First-principles data

Formula & Symmetry & Case & Method & Result \\
\hline
NaSr$_{2}$SiBr & P4mm, #99 & - & r2SCAN meta-GGA & density of states within about 0.2 eV of the Fermi level 0.127 states/eV per atom \\
WVGeSi$_{3}$ & Cm, #8 & - & DFT (PBEsol) & density of states within about 0.2 eV of the Fermi level 0.335 states/eV per atom \\
Fe2CoPdB2 & Cm & - & WC & density of states within about 0.2 eV of the Fermi level 0.793 states/eV per atom; spin polarisation near the Fermi level -46.73 %; largest spin moment on one atom 2.334 μB \\
Ru$_{3}$Ir & Imm2, #44 & biaxially strained by -0.8% in the (100) plane & DFT (PBE) & density of states within about 0.2 eV of the Fermi level 0.819 states/eV per atom; mean Fermi velocity 5.882 10⁵ m/s; energy relative to the unstrained cell 4.064 meV/atom; mean in-plane stress, positive in tension -5.650 GPa \\
ScTaP$_{2}$Cl$_{2}$ & P2/m, #10 & - & DFT-LDA & density of states within about 0.2 eV of the Fermi level 0.338 states/eV per atom \\
Ru2IrNi & Pmm2 & - & r2SCAN meta-GGA & density of states within about 0.2 eV of the Fermi level 1.151 states/eV per atom; mean Fermi velocity 3.213 10⁵ m/s \\
FeCoPt$_{2}$ & Pmmm, #47 & - & WC & density of states within about 0.2 eV of the Fermi level 1.815 states/eV per atom; mean Fermi velocity 2.239 10⁵ m/s; spin polarisation near the Fermi level -3.55 %; largest spin moment on one atom 1.829 μB \\
WReSe$_{4}$ & P$\bar{6}$m2, #187 & - & DFT-LDA & density of states within about 0.2 eV of the Fermi level 0.580 states/eV per atom; largest spin moment on one atom 0.001 μB; spin polarisation near the Fermi level 1.78 % \\
Ta$_{3}$Mo$_{5}$ & Pmmm, #47 & biaxially strained by +1.5% in the (010) plane & DFT (PBEsol) & density of states within about 0.2 eV of the Fermi level 0.558 states/eV per atom; energy relative to the unstrained cell 7.649 meV/atom; mean in-plane stress, positive in tension 5.259 GPa \\
RuIrNiSi$_{6}$ & P3m1, #156 & - & vdW-DF-C09 & density of states within about 0.2 eV of the Fermi level 0.376 states/eV per atom \\
MnFeCo$_{2}$Ni$_{4}$ & Pmm2, #25 & - & DFT (PBE) & density of states within about 0.2 eV of the Fermi level 0.916 states/eV per atom; spin polarisation near the Fermi level -19.40 %; largest spin moment on one atom 3.117 μB \\
TaNb$_{2}$N$_{3}$ & Amm2, #38 & +0.75% [100] uniaxial strain & DFT (PBEsol) & density of states within about 0.2 eV of the Fermi level 0.082 states/eV per atom; energy relative to the unstrained cell 1.334 meV/atom; uniaxial stress, positive in tension 5.685 GPa \\
ordered Zr$_{0.5}$Ti$_{0.5}$Pb & Pmma, #51 & +1% [100] uniaxial strain & revPBE+SOC & density of states within about 0.2 eV of the Fermi level 0.511 states/eV per atom \\
ordered Pt$_{2}$Si$_{0.5}$Ge$_{0.5}$ & P$\bar{6}$m2, #187 & - & DFT (PBEsol) & density of states within about 0.2 eV of the Fermi level 0.446 states/eV per atom \\
HfTa$_{3}$C$_{2}$N$_{2}$ & P3m1, #156 & -2.4% [0001] uniaxial strain & RPBE & density of states within about 0.2 eV of the Fermi level 0.389 states/eV per atom \\
PtReSe$_{4}$ & P3m1, #156 & at 3 GPa & rev-vdW-DF2 & density of states within about 0.2 eV of the Fermi level 0.570 states/eV per atom; spin polarisation near the Fermi level 74.90 %; largest spin moment on one atom 0.835 μB \\